{"compound": "CH3 on the (111) surface of rhodium", "method": "RPBE//rev-vdW-DF2", "remark": "the same calculation in rev-vdW-DF2 missed its lab check on binding energies", "harmonic free energy of adsorption at 10 Pa (200 °C) [eV]": -0.22, "harmonic free energy of adsorption at 10 Pa (300 °C) [eV]": 0.02, "harmonic free energy of adsorption at 10 Pa (400 °C) [eV]": 0.26}